Within HLE17, As2 Ba1 O8 Ti1 (space group C2/m) is found to have a calculated smallest direct gap of 2.565 eV. barium trisulfide (BaS3) (space group Aea2) was studied in SOGGA, where its lowest optical phonon frequency at Γ (imaginary shown as negative) equals 47.39 cm-1. Hg1 Mg3 S2 Te2 (space group P3m1) was studied in optB88-vdW (remark: doubtful: it includes the strain energy of another functional's geometry), where its enthalpy of formation equals -0.97 eV/atom. Within HSE06+BSE, Ag1 B2 Cu1 S2 Se2 (space group C2) (-0.8% biaxial strain parallel to (010)) is found to have a BSE refractive index at 589 nm of 3.079.